First-principles data

PET-OMAD-S (machine-learned potential) gives a neutral Zn vacancy in Pt2CuZn [R-3m] (36-atom cell, from the pure elements) a defect formation enthalpy ΔH<sub>f</sub> of 1.17 eV. PBEsol gives the neutral Ca vacancy (site 1 of 3) in Ag<sub>6</sub>Ca<sub>5</sub>Sr [P2/m] (24-atom supercell, elemental reference states) a defect formation enthalpy ΔH<sub>f</sub> of 0.71 eV. GAM gives the neutral W vacancy in PtIr<sub>9</sub>W<sub>2</sub> [P4/mmm] (48-atom supercell, elemental reference states) (remark: doubtful: it includes the strain energy of another functional's geometry) a defect formation enthalpy ΔH<sub>f</sub> of 3.52 eV. r2SCAN gives a neutral Pt vacancy (8-fold site) in MgTi2Pt2CuZn2 [P-4m2] (32-atom cell, from the pure elements) a defect formation enthalpy ΔH<sub>f</sub> of 3.55 eV. PBEsol gives neutral Ge on the W site (next to 3 Ge and 7 Si) in Mo<sub>2</sub>W<sub>3</sub>GeSi<sub>9</sub> [Fmm2] (45-atom supercell, elemental reference states) a defect formation enthalpy ΔH<sub>f</sub> of 4.81 eV. PBEsol predicts that a neutral As-on-Al antisite (site 4 of 6) in In2Al6P5As3 [P3m1] (64-atom cell, from the pure elements) has a defect formation enthalpy ΔH<sub>f</sub> of 2.21 eV. PBEsol gives a neutral Sb vacancy in Hf3Pd4Bi2Sb2 [Fmm2] (33-atom cell, from the pure elements) a defect formation enthalpy ΔH<sub>f</sub> of 4.33 eV. r2SCAN+D3(BJ)+SOC gives the neutral Si vacancy (site 2 of 2) in Pd<sub>4</sub>Pt<sub>2</sub>GeSi<sub>2</sub> [P1] (27-atom supercell, elemental reference states) (remark: doubtful: it includes the strain energy of another functional's geometry) a defect formation enthalpy ΔH<sub>f</sub> of 3.00 eV. PET-OMAD-S (machine-learned potential) gives a neutral K vacancy in KAg2SbSe4 [I-42m] (32-atom cell, from the pure elements) a defect formation enthalpy ΔH<sub>f</sub> of 2.81 eV. r2SCAN+SOC predicts that a neutral La vacancy in LaPtCu4 [F-43m] (24-atom cell, from the pure elements) has a defect formation enthalpy ΔH<sub>f</sub> of 3.71 eV. PBEsol predicts that the neutral Pt vacancy in AuPt [P4/nmm] (Pt-rich environment, 36 atoms per supercell) has a defect formation enthalpy ΔH<sub>f</sub> of 1.06 eV. HSE06 predicts that a neutral Cu interstitial in Ta4CuTe4Se4 [I-4m2] (26-atom cell, from the pure elements) (remark: doubtful: it includes the strain energy of another functional's geometry) has a defect formation enthalpy ΔH<sub>f</sub> of -0.03 eV. PBEsol gives neutral Si on the Mo site in MoWGe<sub>2</sub>Si<sub>2</sub> [P4/mmm] (24-atom supercell, elemental reference states) a defect formation enthalpy ΔH<sub>f</sub> of 4.44 eV. HSE06 predicts that a neutral O interstitial in Ag6Cu5Al [Amm2] (36-atom cell, from the pure elements) (remark: doubtful: it includes the strain energy of another functional's geometry) has a defect formation enthalpy ΔH<sub>f</sub> of -2.04 eV. HSE06 predicts that the neutral Au vacancy in BiAuCa [Cmc2<sub>1</sub>] (24-atom supercell, elemental reference states) (remark: doubtful: it includes the strain energy of another functional's geometry) has a defect formation enthalpy ΔH<sub>f</sub> of 0.46 eV. PBEsol gives a neutral Ba vacancy in Ba3AlN3 [P63/m] (42-atom cell, from the pure elements) a defect formation enthalpy ΔH<sub>f</sub> of 4.62 eV.